Calculated properties

Al(C2H5)I2 adsorbed on Al/Cu-terminated η2-CuAl(001) (axes b < c < a)
functional: rev-vdW-DF2
remark: this method missed its lab check on binding energies
ΔG of adsorption at 200 °C and a pressure of 10 Pa, harmonic adsorbate model: -0.92 eV
ΔG of adsorption at 300 °C and a pressure of 10 Pa, harmonic adsorbate model: -0.64 eV
ΔG of adsorption at 400 °C and a pressure of 10 Pa, harmonic adsorbate model: -0.36 eV

RuF5/RuAl(110) with mixed Al/Ru termination
functional: r2SCAN+rVV10//rev-vdW-DF2
remark: the same calculation in rev-vdW-DF2 missed its lab check on binding energies; the slab's lower magnetic state isn't used
ΔG of adsorption at 200 °C and a pressure of 10 Pa, harmonic adsorbate model: -4.15 eV
ΔG of adsorption at 300 °C and a pressure of 10 Pa, harmonic adsorbate model: -3.86 eV
ΔG of adsorption at 400 °C and a pressure of 10 Pa, harmonic adsorbate model: -3.58 eV

CH3CCH/Ti5Si3(0001) with mixed Si/Ti termination
functional: optB88-vdW//rev-vdW-DF2
remark: the same calculation in rev-vdW-DF2 missed its lab check on binding energies; the program warned about an electronic state
ΔG of adsorption at 200 °C and a pressure of 10 Pa, harmonic adsorbate model: -2.81 eV
ΔG of adsorption at 300 °C and a pressure of 10 Pa, harmonic adsorbate model: -2.53 eV
ΔG of adsorption at 400 °C and a pressure of 10 Pa, harmonic adsorbate model: -2.25 eV

AlH2(N(CH3)2) adsorbed on Al/Cu-terminated θ-CuAl2(101)
functional: RPBE//rev-vdW-DF2
remark: the same calculation in rev-vdW-DF2 missed its lab check on binding energies
ΔG of adsorption at 200 °C and a pressure of 10 Pa, harmonic adsorbate model: 0.33 eV
ΔG of adsorption at 300 °C and a pressure of 10 Pa, harmonic adsorbate model: 0.60 eV
ΔG of adsorption at 400 °C and a pressure of 10 Pa, harmonic adsorbate model: 0.88 eV

adsorbed CH2CCHC(CH2)OH on Ni–Si-terminated NiSi(010) (lattice constants ordered b < a < c)
functional: rev-vdW-DF2
remark: this method missed its lab check on binding energies
ΔG of adsorption at 200 °C and a pressure of 10 Pa, harmonic adsorbate model: -1.88 eV
ΔG of adsorption at 300 °C and a pressure of 10 Pa, harmonic adsorbate model: -1.57 eV
ΔG of adsorption at 400 °C and a pressure of 10 Pa, harmonic adsorbate model: -1.25 eV

CH3F/HfN(100) with mixed Hf/N termination
functional: optB88-vdW//rev-vdW-DF2
remark: the same calculation in rev-vdW-DF2 missed its lab check on binding energies
ΔG of adsorption at 200 °C and a pressure of 10 Pa, harmonic adsorbate model: 0.53 eV
ΔG of adsorption at 300 °C and a pressure of 10 Pa, harmonic adsorbate model: 0.74 eV
ΔG of adsorption at 400 °C and a pressure of 10 Pa, harmonic adsorbate model: 0.95 eV

Al(C2H5)I2 on aluminum-terminated D0₂₃-structured ZrAl3(110)
functional: optB88-vdW//rev-vdW-DF2
remark: the same calculation in rev-vdW-DF2 missed its lab check on binding energies; some starts fell apart, so it may be short-lived
ΔG of adsorption at 200 °C and a pressure of 10 Pa, harmonic adsorbate model: -0.77 eV
ΔG of adsorption at 300 °C and a pressure of 10 Pa, harmonic adsorbate model: -0.49 eV
ΔG of adsorption at 400 °C and a pressure of 10 Pa, harmonic adsorbate model: -0.21 eV

CH3CH(CH3)NH2 on Al-terminated Ni2Al3(10-11)
functional: r2SCAN+rVV10//rev-vdW-DF2
remark: the same calculation in rev-vdW-DF2 missed its lab check on binding energies
ΔG of adsorption at 200 °C and a pressure of 10 Pa, harmonic adsorbate model: -0.15 eV
ΔG of adsorption at 300 °C and a pressure of 10 Pa, harmonic adsorbate model: 0.11 eV
ΔG of adsorption at 400 °C and a pressure of 10 Pa, harmonic adsorbate model: 0.36 eV

AlClI2 on Al-terminated NiAl(100)
functional: optB88-vdW//rev-vdW-DF2
remark: the same calculation in rev-vdW-DF2 missed its lab check on binding energies; some starts fell apart, so it may be short-lived
ΔG of adsorption at 200 °C and a pressure of 10 Pa, harmonic adsorbate model: -1.76 eV
ΔG of adsorption at 300 °C and a pressure of 10 Pa, harmonic adsorbate model: -1.50 eV
ΔG of adsorption at 400 °C and a pressure of 10 Pa, harmonic adsorbate model: -1.24 eV

HCN adsorbed on Ir(100)
functional: r2SCAN+rVV10//rev-vdW-DF2
remark: the same calculation in rev-vdW-DF2 missed its lab check on binding energies
ΔG of adsorption at 200 °C and a pressure of 10 Pa, harmonic adsorbate model: -1.25 eV
ΔG of adsorption at 300 °C and a pressure of 10 Pa, harmonic adsorbate model: -0.98 eV
ΔG of adsorption at 400 °C and a pressure of 10 Pa, harmonic adsorbate model: -0.72 eV

MoO2I adsorbate on Mo(111)
functional: rev-vdW-DF2
remark: this method missed its lab check on binding energies; a pose with a barely broken bond is lower; some starts fell apart, so it may be short-lived
ΔG of adsorption at 200 °C and a pressure of 10 Pa, harmonic adsorbate model: -5.56 eV
ΔG of adsorption at 300 °C and a pressure of 10 Pa, harmonic adsorbate model: -5.25 eV
ΔG of adsorption at 400 °C and a pressure of 10 Pa, harmonic adsorbate model: -4.94 eV

Pt(CH3)2(cod) adsorbed on Pt(111), cod: 1,5-cyclooctadiene
functional: rev-vdW-DF2
remark: this method missed its lab check on binding energies
ΔG of adsorption at 200 °C and a pressure of 10 Pa, harmonic adsorbate model: -0.65 eV
ΔG of adsorption at 300 °C and a pressure of 10 Pa, harmonic adsorbate model: -0.34 eV
ΔG of adsorption at 400 °C and a pressure of 10 Pa, harmonic adsorbate model: -0.04 eV

Rh(hfac)(CO)2 at Rh(100), hfac: hexafluoroacetylacetonate
functional: rev-vdW-DF2
remark: this method missed its lab check on binding energies
ΔG of adsorption at 200 °C and a pressure of 10 Pa, harmonic adsorbate model: -2.78 eV
ΔG of adsorption at 300 °C and a pressure of 10 Pa, harmonic adsorbate model: -2.46 eV
ΔG of adsorption at 400 °C and a pressure of 10 Pa, harmonic adsorbate model: -2.14 eV